First-principles data

WC gives the Ni1 Si1 V1 (1 1 0) surface in F-43m (5.8 Å film) (remark: doubtful) a density of states within about 0.2 eV of the Fermi level of 0.615 states/eV per atom and a spin polarisation near the Fermi level of 6.19 %.
WC predicts that the (100) surface of PtNiGeSi in Pmn21 (3.6 Å film) has a density of states within about 0.2 eV of the Fermi level of 0.636 states/eV per atom.
DFT-PBE gives the Fe1 Ni1 Si4 (11-20) surface in R-3m (5.7 Å film) (remark: doubtful) a density of states within about 0.2 eV of the Fermi level of 0.520 states/eV per atom.
DFT (LDA) gives the (001) surface of FeB-type TiSi in Pnma (4.9 Å film) a density of states within about 0.2 eV of the Fermi level of 1.181 states/eV per atom.
DFT-PBE predicts that Ni2 Pd1 in Immm has a density of states within about 0.2 eV of the Fermi level of 1.667 states/eV per atom, a mean Fermi velocity of 2.346 10⁵ m/s, a spin polarisation near the Fermi level of -81.94 % and a largest spin moment on one atom of 0.749 μB.
DFT-PBE predicts that the Ge1 Ni1 Pd1 (1 0 0) surface in P4/nmm (5.5 Å film) has a density of states within about 0.2 eV of the Fermi level of 0.515 states/eV per atom.
optB86b-vdW gives TiSe in Pnma a density of states within about 0.2 eV of the Fermi level of 0.585 states/eV per atom.
DFT-PBE gives the Ge1 Ni2 (1 0 0) surface in Pnma (10.3 Å film) a density of states within about 0.2 eV of the Fermi level of 0.628 states/eV per atom.
BLYP predicts that a slab model of the (0001) surface of Ru (about 11 Å thick, with Pt for the outermost Ru) has a density of states within about 0.2 eV of the Fermi level of 0.868 states/eV per atom.
DFT-PBEsol predicts that a slab model of the (10-10) surface of N1 Zr1 (about 8 Å thick, with Ta for the outermost Zr) (remark: doubtful) has a density of states within about 0.2 eV of the Fermi level of 0.332 states/eV per atom.
RPBE predicts that Nb3 Zr1 in Cmmm has a density of states within about 0.2 eV of the Fermi level of 1.584 states/eV per atom and a mean Fermi velocity of 3.625 10⁵ m/s.
DFT-PBEsol gives the D019 Ni3Sn (0001) surface (10.6 Å film) (remark: doubtful) a density of states within about 0.2 eV of the Fermi level of 0.890 states/eV per atom.